Computed values

SnGeSi3 (space group R-3m), Sb substitutional on Sn, 1 in every 6 substituted
functional: r²SCAN+SOC
remark: doubtful: it includes the strain energy of another functional's geometry
substitution energy: 0.63 eV

YScB4 (space group P6/mmm), Ca substituting for Y, 1 in 9
functional: DFT-r2SCAN
substitution energy: 1.30 eV

weberite-type Ag2CoAlF7, O substitutional on F (next to 2 Co), 1 in every 28 substituted
functional: DFT-HSE06
remark: doubtful: two programs disagree under PBEsol
substitution energy: 2.79 eV

NiTi (space group Pnma), Mo substituting for Ti, 1 in 16
functional: DFT-r2SCAN
substitution energy: 1.20 eV

NbMo4 (space group I4/m), Ta substitutional on Nb, 1 in every 5 substituted
functional: DFT-r2SCAN
substitution energy: -0.16 eV

calcium thiosilicate (space group Fddd), Ag substitutional on Ca, 1 in every 8 substituted
functional: DFT (LDA)
remark: doubtful: it includes the strain energy of another functional's geometry
substitution energy: 5.22 eV

YScInN3 (space group Pmmn), Pb substituting for In, 1 in 8
functional: MACE-MPA-0 (machine-learned potential)
substitution energy: 1.61 eV

HfIrPtNi (space group Pmmm), Au substitutional on Pt, 1 in every 8 substituted
functional: PET-OMat-S (machine-learned potential)
substitution energy: 0.87 eV

MgYIn (space group P31m), Al substitutional on Mg, 1 in every 9 substituted
functional: PET-OMat-S (machine-learned potential)
substitution energy: 0.06 eV

Sc5Ir3 (space group P-1), Ti substituting for Sc (site 2 of 3), 1 in 20
functional: DFT-HSE06
substitution energy: 0.64 eV

NbRuCu (space group I4mm), Hf substitutional on Nb, 1 in every 9 substituted
functional: DFT-PBEsol
substitution energy: -0.73 eV

scandium aluminate perovskite (space group Pnma), La substitutional on Sc, 1 in every 8 substituted
functional: DFT-PBEsol
substitution energy: 1.20 eV